Calculated properties

At the HSE06 level, Mg$_2$CaZnO$_4$ in Pmm2, #25 (remark: doubtful: it includes the strain energy of another functional's geometry) shows an energy of mixing from MgZnO2 and MgCaO2 in the Pmmn structure of 30.67 meV/atom.